Computed values

We ran r2SCAN meta-GGA on K2 Ni4 Se1 Te3 [Amm2, No. 38] (remark: doubtful: the cell and its end members may not have kept one structure) and found that its KNi$_2$Te$_2$–KNi$_2$Se$_2$ mixing energy (I4/mmm endmembers as reference) is 1.463 meV/atom.